Simulation summary

ZrNb4 in C2/m, monoclinic by r2SCAN => mean density of states in a window of roughly ±0.2 eV centred on E_F 1.492 states/eV per atom